We ran r2SCAN with HSE06 band edges on a Li vacancy (V_Li) in AlLiSi₂O₆ in C2/c, no. 15 (remark: further charges may be stable) and found that its free-to-bound emission linewidth at 300 K (electron capture in charge state 0) is 0.88 eV. When a Zr-on-Sc substitution (Zr_Sc) in ScSr₃P₃ in P2₁/c, no. 14 is calculated with r2SCAN+rVV10 with HSE06 band edges, the PL FWHM (300 K, hole capture, initial charge 0) is 0.28 eV. We ran r2SCAN with HSE06 band edges on a Cr-on-Ga substitution (Cr_Ga) in AlGa₃P₄ in I4̄2m, no. 121 (site at 0 0 0, multiplicity 2, Wyckoff letter a) and found that its PL FWHM (300 K, hole capture, initial charge -1) is 0.22 eV. When a K-on-Ba substitution (K_Ba) in BaZnBO₃F in P6̄, no. 174 is calculated with r2SCAN with HSE06 band edges (remark: further charges may be stable), the free-to-bound emission linewidth at 300 K (electron capture in charge state 0) is 0.73 eV. We ran r2SCAN with HSE06 band edges on a vanadium-on-Mg substitution in chalcopyrite MgSiP₂ in I4̄2d, no. 122 and found that its PL FWHM (300 K, hole capture, initial charge 0) is 0.28 eV. When a Ba interstitial (Baᵢ) in TiBaO₃ in C222₁, no. 20 is calculated with r2SCAN with HSE06 band edges, the PL FWHM (300 K, hole capture, initial charge +1) is 0.62 eV. We ran r2SCAN+rVV10 with HSE06 band edges on a Mg-on-La substitution (Mg_La) in LaTlGeSe₄ in Pbca, no. 61 and found that its free-to-bound emission linewidth at 300 K (electron capture in charge state 0) is 0.46 eV. We ran r2SCAN with HSE06 band edges on Mn on Rh's site in ZnRh2Se4 in Fd-3m and found that its free-to-bound emission linewidth at 300 K (electron capture in charge state +1) is 0.18 eV. We ran r2SCAN with HSE06 band edges on a N interstitial (Nᵢ) in GaMg₂PN₄ in Pmn2₁, no. 31 and found that its PL FWHM (300 K, hole capture, initial charge -1) is 0.68 eV. When Ga on Ge's site in Al4GeO8 in C2/m is calculated with r2SCAN with HSE06 band edges (remark: further charges may be stable), the free-to-bound emission linewidth at 300 K (electron capture in charge state 0) is 0.79 eV. We ran r2SCAN with HSE06 band edges on an Al interstitial (Alᵢ) in TaAlO₄ in I4₁md, no. 109 (remark: further charges may be stable) and found that its PL FWHM (300 K, hole capture, initial charge +2) is 0.68 eV. We ran DD-RSH-CAM on Zn on Se's site in MgZn7Se8 in F-43m (site 16e at 0.63 0.63 0.63) and found that its PL FWHM (300 K, hole capture, initial charge +1) is 0.48 eV.